A Ga atom (bonded to 4 O; 2.47 Å from the defect) at an O vacancy holding two H (charge +2; as one H on metal and a hydroxyl; the missing O was bonded to 2 In, 1 Ga and 1 Zn; nearest metals Ga at 1.7 Å, Zn at 2.0 Å, In at 2.6 Å, In at 2.9 Å and Ga at 3.1 Å) in amorphous InGaZnO4 of low density (5.53 g/cm³) was studied in r2SCAN (remark: not checked against measurements; a learned potential made the glass; without the cell's charged background, about 0.2 eV higher per unit of positive charge; with the core hole its sign may differ), where its initial-state Ga 1s core-level binding energy shift relative to the Ga average in the defect-free film equals 0.08 eV and its initial-state Ga 1s core-level binding energy shift relative to the same atom in the defect-free structure equals 0.44 eV. Within r2SCAN+rVV10, tricarbonyl(trimethylenemethane)ruthenium adsorbed on a full inhibitor layer of acetic acid (bound by AcOH → C2H3O2* + ½ H2; 5.6 per nm²) on clean TiN(100) (1.78 nm² supercell) is found to have a d_min(H_molecule–H_inhibitor) of 2.25 Å, a Ru height of the precursor above the pristine layer's top heavy atom of 3.0 Å and a total Bader charge of the adsorbed molecule of 0.00 e. Al(CH3)ClF on Al-terminated gamma-TiAl(110) was studied in rev-vdW-DF2 (remark: this method missed its lab check on binding energies), where its Gibbs adsorption energy within the harmonic approximation at 200 °C and 10 Pa equals -0.46 eV, its Gibbs adsorption energy within the harmonic approximation at 300 °C and 10 Pa equals -0.19 eV and its Gibbs adsorption energy within the harmonic approximation at 400 °C and 10 Pa equals 0.08 eV. gaseous Ta(NH2) (name: amidotantalum) was studied in r2SCAN-D4//ωB97X-D3(BJ) (remark: not checked against measurements; not a one-electron transition, so may not be a spectrum's first strong band), where its vertical ionization energy equals 6.83 eV. Sr2Nb5O9 [P4/mmm] (r2SCAN structure) was studied in PBEsol + Boltzmann transport with a constant mean free path (remark: the same calculation in r2SCAN missed its lab check; so anisotropic that a polycrystal's value can lie far from the mean), where its ordinary RH (B ∥ a, B → 0, 295 K) equals -2.88 ×10⁻¹⁰ m³/C, its ordinary Hall coefficient R0 in the low-field limit (T = 295 K, H ∥ c, negative for electrons) equals -4.92 ×10⁻¹⁰ m³/C and its direction-averaged ordinary low-field Hall coefficient RH at 295 K (negative for electrons) equals -3.56 ×10⁻¹⁰ m³/C. C14 Laves phase KAg2 (at the r2SCAN equilibrium geometry) was studied in r2SCAN+SOC + Boltzmann transport with a constant relaxation time (remark: the same calculation in r2SCAN missed its lab check on Hall coefficients for a constant mean free path), where its ordinary RH (B ∥ a, B → 0, 295 K) equals -1.31 ×10⁻¹⁰ m³/C, its ordinary Hall coefficient R0 in the low-field limit (T = 295 K, H ∥ c, negative for electrons) equals -2.70 ×10⁻¹⁰ m³/C and its direction-averaged ordinary low-field Hall coefficient RH at 295 K (negative for electrons) equals -1.77 ×10⁻¹⁰ m³/C. Within r2SCAN+rVV10, a gallium substitutional on tungsten (Ga(W)) in 2H-tungsten(IV) sulfide (remark: a lower state may be missing; the spin is unsure) is found to have a number of unpaired electrons in the 0 charge state of 1 and a Ga local moment for q = 0 (PAW sphere) of 0.00 Bohr magnetons. Within PBEsol + transition-state theory with r2SCAN vibrations, pentatungsten trisilicide [I4/mcm, no. 140] (no deviation from stoichiometry) (remark: the same calculation in r2SCAN missed its lab check on diffusion in compounds; leaves out a mechanism that could be faster; a lower path may exist) is found to have an Arrhenius activation energy of the basal-plane mass-transport diffusion coefficient of Si (not the tracer coefficient) at 300 °C of 6.41 eV, a log10 of the mass-transport (not tracer) diffusion coefficient of Si in cm²/s at 100 °C in the basal plane of -83.5, a log10 of the mass-transport (not tracer) diffusion coefficient of Si in cm²/s at 300 °C in the basal plane of -53.3 and a log10 of the mass-transport (not tracer) diffusion coefficient of Si in cm²/s at 400 °C in the basal plane of -45.0.